amorphous SnO2, one N2 molecule
functional: r2SCAN+rVV10
remark: not checked against measurements; a learned potential made the glass; for the intact gas, which may also react with the glass; in some cells a lower path may be missing, or what the saddle joins is unconfirmed, or the top is approximate, as no saddle converged
barrier to permeation (highest point of the easiest path through the glass, relative to the free gas, median over 5 cells): 4.81 eV
barrier to permeation with zero-point energy (highest point of the easiest path through the glass, relative to the free gas, median over 5 cells): 4.89 eV
barrier to diffusion (highest point of the easiest path through the glass, relative to the lowest site, median over 5 cells): 3.14 eV
barrier to diffusion with zero-point energy (highest point of the easiest path through the glass, relative to the lowest site, median over 5 cells): 3.13 eV